Calculated properties

the reaction of adsorbed AlH(CH3)2 with adsorbed CuI to form adsorbed AlH(CH3)2I and an adsorbed copper atom on Al/Cu-terminated η2-CuAl(001), with cell axes ordered b < c < a was studied in rev-vdW-DF2 (remark: this method puts whole depositions too far uphill), where its reaction energy relative to isolated adsorbed species, without coadsorbate interactions equals 0.53 eV.
A nearest-neighbor O_i–Ti_Si pair in 4H-SiC (P63mc) (4H polytype, charge +1, spin 1/2, on the quasi-cubic site of Si, about Cs symmetry, nucleus: Ti with 1 O at 1.93 Å and 5 C at 1.97 to 2.83 Å, part of the defect, 2.35 Å from the atom with the most spin) was studied in PBEsol on HSE06 geometries (remark: not checked against measurements), where its ⁴⁷Ti quadrupolar coupling constant equals 63.5 MHz.
Within r2SCAN meta-GGA, Au_Y in YAl3N4 (Cm) (chemically ordered alloy) (remark: this charge state isn't settled) is found to have a QTAIM charge of the Au atom with the defect in the +1 charge state of 0.53 e.
titanium atom replacing molybdenum next to a missing tellurium atom in a free-standing 2H-MoTe2 monolayer was studied in HSE06 hybrid DFT (remark: a lower bound, as the guest's own compounds aren't counted; not checked against measurements), where its formation enthalpy of the neutral defect, ΔH_f(q = 0), Mo-rich, Ti chemical potential set by hcp Ti equals 1.01 eV and its formation enthalpy of the neutral defect, ΔH_f(q = 0), Te-rich, Ti chemical potential set by hcp Ti equals 0.51 eV.